Simulation summary

Sr2N [R-3m], (11-20) surface, 7.6 Å film; PBEsol; conduction band minimum below the vacuum level: 2.06 eV
Ga2PAs, (100) film, about 8 Å thick ({11-20} on the underlying hexagonal axes), with Sb for the outermost As; PBE; conduction band minimum below the vacuum level: 3.76 eV
AgCuS [Cmcm], (010) surface, 6.7 Å film; r²SCAN; conduction band minimum below the vacuum level: 4.27 eV
ordered Sn0.5Ge0.25Si0.25 (11-20) surface [R3m], slab thickness 6.4 Å, H-passivated; PBEsol; conduction band minimum below the vacuum level: 3.52 eV